When a molybdenum-for-indium substitution (site 1 of 2) in super-Cmcm InSb (1 in 12) is calculated with DFT-LDA (remark: doubtful: it includes the strain energy of another functional's geometry), the substitutional energy is 2.47 eV.
We ran MACE-MPA-0 (machine-learned potential) on a neutral vacancy on the titanium sublattice in Ba2LaTi2O7 (I4/mmm) (24-atom cell, from the pure elements) and found that its formation energy E_f is 8.58 eV.
When Pd5Ni7 (Cmmm) is calculated with GGA-PBEsol, the average DOS within approximately ±0.4 eV of the Fermi level is 1.488 states/eV per atom, the spin polarization near EF is -59.68 % and the max. atomic spin moment ms is 0.796 Bohr magnetons.
When a ruthenium-for-iridium substitution in MgIrCuAl (F-43m) (1 in 8) is calculated with r²SCAN, the substitutional energy is 0.78 eV.
When FeIn2O4 (I41/amd) is calculated with GGA-PBEsol, the average DOS within approximately ±0.4 eV of the Fermi level is 0.448 states/eV per atom, the spin polarization near EF is -93.71 % and the max. atomic spin moment ms is 3.440 Bohr magnetons.
When the (100) face of VCr2Mn (I4/mmm) (4.0 Å film) is calculated with GGA-PBEsol, the surface energy γ is 3.28 J m-2.
When the (100) face of YbMn2Ge2 (I4/mmm) (5.8 Å film) is calculated with GGA-PBEsol, the spin polarization near EF is -38.63 % and the max. atomic spin moment ms is 2.731 Bohr magnetons.
When the (11-20) surface of FeCoNi2 (P-3m1) (6.2 Å film) is calculated with r2SCAN+rVV10, the average DOS within approximately ±0.2 eV of the Fermi level is 0.826 states/eV per atom, the spin polarization near EF is -70.18 % and the max. atomic spin moment ms is 3.288 Bohr magnetons.
We ran HISS on Pb6S2TeSe3 (Cm) (remark: doubtful) and found that its electron band mass is 0.16 m0.
When the (001) face of γ-LiFeO2 (6.1 Å film) is calculated with r²SCAN, the WF is 4.50 eV.
When Hf5TiCuTe2 (Amm2) is calculated with PET-OMAD-S (machine-learned potential), the bulk elastic modulus is 122 GPa.
We ran HSE on a platinum-for-germanium substitution in NbGe2 (P3_212) (1 in 18) and found that its substitutional energy is 0.15 eV.